Simulation summary

Calculations on the reaction Al-N + H2 → Al-H + H-N of one molecule with one Al-N bond in amorphous Al3O3N (at one 1.93 Å bond picked for a low product, with the attacked Al bonded to 2 O and 2 N, and the leaving N to 4 Al at angles of 100°, 107° and 107° to the bond, before the molecule comes) with r2SCAN+rVV10 (remark: a learned potential made the glass) yield a partial charge of the attacked aluminum from Bader analysis of 2.44 e and a Bader charge on the leaving N atom of -2.37 e.